Calculated properties

Calculations on an O atom (neighbours Zn at 2.00 Å (which has 4 O), In at 2.19 Å (6 O), In at 2.27 Å (6 O), In at 2.28 Å (6 O)) in a-InZnO (In:Zn = 2:1) (quenched, defect-free, sample ID 6, 1 eV broadening applied, energy calibrant: measured ZnO peak) with LAK with a full core hole on r²SCAN geometries (remark: not checked against measurements; a learned potential made the glass) yield a peak cross-section of the O K-edge absorption (1st of 2 peaks) of 1.14 Mb and a peak cross-section of the O K-edge absorption (2nd of 2 peaks) of 0.90 Mb. Calculations on the aqueous equilibrium [Pb(C2O4)(H2O)2] ⇌ [Pb(C2O4)(OH)(H2O)]⁻ + H⁺ (ligand, in any protonation state: oxalate) with r²SCAN-D4/SMD//B3LYP-D4 with no outer waters and a literature proton hydration energy (remark: the same calculation in ωB97M-V/SMD missed its lab check; the method's mean absolute error on like measurements is 4.0 log units) yield a pKa at 25 °C of 10.0. With DFT-r2SCAN, we obtain for a regular Si-Si bond near the SiO₂/relaxed Si₀.₂₅Ge₀.₇₅(001) interface (0.7 Å into the Si0.25Ge0.75 from interface 2, total charge 0, reaction: Si-Si + H2O → Si-OH + H-Si) (remark: one path at one site in one model; the bonds that change differ from those named; not checked against measurements) an energy of the transition state relative to the neutral site alone and H2O in the gas of 1.75 eV and an energy of the final state relative to the neutral site alone and H2O in the gas of 0.21 eV. With DD-PBE0 on HSE06 geometries, we obtain for Hf on Al's site next to a vacancy of Al in theta-Al2O3 (space group C2/m) (charge +1, spin 3/2, on the Al site with 4 O at a mean 1.77 Å and the Al site with 4 O at a mean 1.77 Å, about Cs symmetry, nucleus: Al with 6 O at 1.87 to 2.00 Å, 1.89 Å from the atom with the most spin, mean of 2 alike) (remark: the ground state is unsure) a quadrupole coupling eQVzz/h of ²⁷Al of 3.14 MHz and a net spin on the atom (in its Voronoi cell) of -0.005 electrons. With r²SCAN+rVV10, we obtain for the polar Pca2₁ phase of Hf₀.₅Zr₀.₅O₂ with 3.12 cat.% Sr and compensating vacancies on 1.56% of O sites (epitaxially strained to the (001) plane of the polar phase at 0% biaxial strain, in its own lowest-energy orientation, single Zr₁₆Hf₁₅SrO₆₃ SQS) (remark: not checked against measurements) a shortest edge of the pseudocubic cell of 5.046 Å, a middle edge of the pseudocubic cell of 5.087 Å and a longest edge of the pseudocubic cell of 5.262 Å. With PBEsol on r²SCAN geometries, we obtain for interstitially incorporated Re in amorphous TaB₂ (relaxed from the largest voids, site-averaged) (remark: not checked against measurements; a learned potential made the glass; the glass settled further at some sites) a solution energy (against bulk Re) of 0.02 eV. Calculations on the complex formed by a scandium substitutional on magnesium and a gallium substitutional on magnesium in MgO (-1 charge state, S = 1/2, near-C2v symmetry) with r²SCAN on HSE06 geometries yield a net spin on all the Ga atoms of 0.04 electrons, a net spin on all the Mg atoms of 0.11 electrons, a net spin on all the O atoms of 0.20 electrons and a net spin on all the Sc atoms of 0.65 electrons. With RPBE//rev-vdW-DF2, we obtain for the reaction SiH3N(CH3)2* → N(CH3)2* + SiH3* on Ni/Si-terminated NiSi(111) precovered with 3.5 N(CH3)2 per nm² (surface cell area 1.16 nm²) (remark: an adsorbed state may be short-lived; the barrier may be far too high, as the path may not begin at the reactant's lowest pose; the layer rearranges into a higher form than its reference, and a lower one may exist; getting through the layer probably has a higher barrier; the reactant is unbound in this method, so this means little) an activation barrier from the adsorbed reactant of 2.09 eV. Calculations on AlSb (F-43m) with Be replacing 3.12% of the Al atoms (5.4×10²⁰ cm⁻³) (ordered neutral dopants, r2SCAN+rVV10 lattice parameters of the pristine host, spin-orbit coupling neglected) with LAK on r²SCAN geometries (remark: not checked against measurements) yield a Fermi level below the valence band edge (undoped host with as many holes in rigid bands) of 0.180 eV and a density of states at the Fermi level (undoped host with as many holes in rigid bands) of 4.5e+21 per eV per cm³. With LAK on r²SCAN geometries, we obtain for an O atom (bonded to 4 In; 3.88 Å from the defect) at an O vacancy (charge +2; the missing O was bonded to 1 In, 1 Ga and 1 Zn; nearest metals In at 2.1 Å, Ga at 2.1 Å, Zn at 2.4 Å, In at 3.2 Å and Ga at 3.3 Å) in amorphous 3:1:1 indium-gallium-zinc oxide (remark: such values missed their lab check; a learned potential made the glass; the sign means little, as η is near 1) a quadrupole coupling C_Q of ¹⁷O of -3.23 MHz. With LAK on r²SCAN geometries, we obtain for an O atom (bonded to 2 Ga and 1 Zn at 1.85 to 1.97 Å) in a-GaZnO (Ga:Zn = 1:2) (quenched sample no. 6, free of defects) (remark: such values missed their lab check; a learned potential made the glass) a quadrupole coupling C_Q of ¹⁷O of 4.52 MHz. Calculations on the recoil ejection of O from the surface of chlorinated monoclinic HfO₂(1̄11) with 2.3 terminal Cl per nm² and 6.9 bridging Cl per nm² (one trajectory with 13.65 eV imparted along the outward normal to O lying 3.14 Å below the uppermost atom and held to the surface by 4 O-Hf bonds, 1.31 nm² surface cell at 0 K) with r²SCAN molecular dynamics yield a force pulling the O back (at 40.7 fs) of 0.74 eV/Å, a force pulling the O back (at 49.42 fs) of 1.36 eV/Å, a force pulling the O back (at 57.36 fs) of 0.94 eV/Å, a force pulling the O back (at 67.59 fs) of -0.44 eV/Å, a force pulling the O back (at 77.73 fs) of 0.03 eV/Å and a force pulling the O back (at 87.86 fs) of 0.15 eV/Å. With rev-vdW-DF2, we obtain for Zr in place of one Nb atom 0.7 Å below the Si-terminated NbSi2(10-12) surface (remark: this method missed its lab check on pure metals) a substitution energy (Zr taken from solid Zr, Nb returned to solid Nb) of -0.20 eV and a segregation energy (from the like site 4.1 Å deep, negative if this site is favored) of -0.33 eV. Calculations on interstitial C near the interface of nitrided SiO2 on the polar faces of 4H-SiC (0.6 Å into the amorphous SiO2 from interface 2, the C face, (000-1), of 4H-SiC against nitrided SiO2, bonded to 1 C + 1 O at charge +2, bonded to 1 C + 1 O + 1 Si at charge -2) with DFT-HSE06 (remark: one site in one model; includes a wider rearrangement of the stack; the defect moves or rebonds away from this site; this method missed its lab check) yield an effective correlation energy U (charge 0) of 3.20 eV and an effective correlation energy U (charge -1) of 1.07 eV. With PW6B95-D3(BJ)//ωB97X-D3(BJ), we obtain for the gas-phase RhCl(CO)₂···Ga(CH₃)₃ adduct formed prior to ligand exchange to Rh(CH₃)(CO)₂ and Ga(CH₃)₂Cl (singlet state) (remark: not checked against measurements) an enthalpy at 298 K relative to the separated reactants of -115.3 kJ/mol. With a mean-field microkinetic model on rev-vdW-DF2 (worse than guessing on published processes), we obtain for thermal ALD of ZrAl3 on Al-terminated D023-ZrAl3(110) from ZrI4, then Al(CH3CH(CH2)CH3)3 (doses: 10 Pa for 2 s then 100 Pa for 10 s, with 5 s purges) (remark: this model missed its lab check; the cycles deposit an excess of the co-reactant's metal, off the film's composition; the amount may depend on the film's assumed reach; the co-reactant alone keeps depositing its own metal) a net Al growth per cycle (300 °C) of 2.8e+06 atoms/nm², a net Zr growth per cycle (300 °C) of 6.6 atoms/nm², a net Al growth per cycle (400 °C) of 7.2e+06 atoms/nm² and a net Zr growth per cycle (400 °C) of 7.2 atoms/nm².